Within PBEsol, RuIrCo (space group P3m1) (at 12 GPa) is found to have a magnetic moment of 0.0 Bohr magnetons per atom.

Within PBEsol, rhombohedral Ti₄FeIr₂Ni (space group R3̄m, rhombohedral) is found to have a magnetic moment of 0.0 Bohr magnetons per atom.

Within PBE, monoclinic Ni₅Au₂ (space group C2/m, monoclinic) is found to have a magnetic moment of 0.4 Bohr magnetons per atom.

Within r2SCAN, trigonal Sr₃NiV₂O₉ (space group P3̄m1, trigonal) is found to have a magnetic moment of 0.1 Bohr magnetons per atom.

Within PBEsol, Nd2HgSnO6 (space group P4/mmm) is found to have a magnetic moment of 0.7 Bohr magnetons per atom.

monoclinic Ag₃Fe₂TaO₆ (space group C2/m, monoclinic) was studied in PBE+U, where its magnetic moment equals 0.0 Bohr magnetons per atom.

tetragonal La₂FeAlO₆ (space group P4/mmm, tetragonal) (pressurized to 5 GPa) was studied in BLYP (remark: doubtful), where its magnetic moment equals 0.2 Bohr magnetons per atom.

hexagonal AgCo (space group P6̄m2, hexagonal) was studied in PBE, where its magnetic moment equals 0.9 Bohr magnetons per atom.

Hf2TiVO8 (space group C2/m) (-2.4% biaxial strain in the (001) plane, other dimensions held) was studied in PBE, where its magnetic moment equals 0.1 Bohr magnetons per atom.

Within PBEsol, VMnFe4 (space group P63mc) (remark: doubtful) is found to have a magnetic moment of 1.2 Bohr magnetons per atom.

Fe3TlTe3 (space group P63/m) was studied in r2SCAN, where its magnetic moment equals 1.0 Bohr magnetons per atom.

orthorhombic CuMnTiO₄ (space group Imma, orthorhombic) was studied in PBE+U, where its magnetic moment equals 0.0 Bohr magnetons per atom.

tetragonal BaSnRu₂O₆ (space group P4/mmm, tetragonal) was studied in PBE, where its magnetic moment equals 0.3 Bohr magnetons per atom.

rhombohedral CeY (space group R3̄m, rhombohedral) was studied in PBEsol, where its magnetic moment equals 0.4 Bohr magnetons per atom.

Within MS2, cubic FeIrMn₂ (space group Fm3̄m, cubic) (-1% axial strain in the [001] direction) is found to have a magnetic moment of 1.8 Bohr magnetons per atom.

Ni (space group Fm-3m) was studied in AM05, where its magnetic moment equals 0.6 Bohr magnetons per atom. Experiment gives it a saturation moment per atom of 0.61 μB (fcc, 0 K).

Within PBEsol, hexagonal YFe₅ (space group P6/mmm, hexagonal) is found to have a magnetic moment of 1.5 Bohr magnetons per atom.

Within r2SCAN, LiCoTi2F11 (space group C2/m) is found to have a magnetic moment of 0.2 Bohr magnetons per atom.

tetragonal Sr₂HfMnO₆ (space group P4/mmm, tetragonal) (pressurized to 20 GPa) was studied in PBE (remark: not the ground state), where its magnetic moment equals 0.3 Bohr magnetons per atom.

Within PW91, trigonal CoPtPd (space group P3m1, trigonal) is found to have a magnetic moment of 0.9 Bohr magnetons per atom.

trigonal CoRu₂ (space group P3̄m1, trigonal) (lattice parameters set to CoAl₂ values) was studied in PBEsol, where its magnetic moment equals 0.5 Bohr magnetons per atom.

Within PBE, tetragonal PrCo₂Si₂ (space group I4/mmm, tetragonal) (lattice parameters set to PrAg₂Si₂ values) is found to have a magnetic moment of 0.7 Bohr magnetons per atom.

Within PBE+U, monoclinic MnWP₂O₈ (space group P2₁/m, monoclinic) is found to have a magnetic moment of 0.2 Bohr magnetons per atom.

Within PBE, γ′-Fe₄C (+2.4% axial strain in the [110] direction) is found to have a magnetic moment of 1.6 Bohr magnetons per atom.